Computed values

LAK + Boltzmann transport with a constant mean free path gives ZnBaGe (P6_3/mmc) (r2SCAN structure) (remark: the same calculation in r2SCAN missed its lab check; the mean Hall coefficient's sign depends on the scattering that is assumed; so anisotropic that a polycrystal's value can lie far from the mean) a weak-field ordinary Hall coefficient at 295 K with the magnetic field along the a axis of -34.0 ×10⁻¹⁰ m³/C, an initial slope dρ_H/dB of the ordinary Hall resistivity at 295 K for B ∥ c (negative if electron-like) of 14.2 ×10⁻¹⁰ m³/C and an orientationally averaged weak-field ordinary Hall coefficient at 295 K of -17.9 ×10⁻¹⁰ m³/C.
r2SCAN + Boltzmann transport with a constant relaxation time gives C49 TiSi2 (Cmcm) (r2SCAN structure, axes a < c < b) (remark: this method missed its lab check on Hall coefficients for a constant mean free path; a component's sign depends on the scattering that is assumed; so anisotropic that a polycrystal's value can lie far from the mean) a weak-field ordinary Hall coefficient at 295 K with the magnetic field along the a axis of -13.6 ×10⁻¹⁰ m³/C, an ordinary Hall coefficient for B ∥ b and ω_cτ ≪ 1 at 295 K (R_H < 0 for electrons) of -1.40 ×10⁻¹⁰ m³/C, an initial slope dρ_H/dB of the ordinary Hall resistivity at 295 K for B ∥ c (negative if electron-like) of -4.05 ×10⁻¹⁰ m³/C and an orientationally averaged weak-field ordinary Hall coefficient at 295 K of -6.35 ×10⁻¹⁰ m³/C.